Calculated properties

CCSD(T)//ωB97X-D3(BJ) predicts that the gas-phase dissociative ionization e⁻ + TiCl2(OMe)2 → TiCl(OMe)2⁺ + Cl + 2 e⁻ (remark: not checked against measurements; some of this molecule's thresholds have a large triples correction) has a thermochemical threshold at 0 K of 11.51 eV.

CCSD(T)//ωB97X-D3(BJ) gives the Cl⁻ + WCl3(NH2)⁺ ion-pair channel of gas-phase WCl4(NH2) under electron impact (remark: not checked against measurements) a thermochemical threshold at 0 K of 7.18 eV.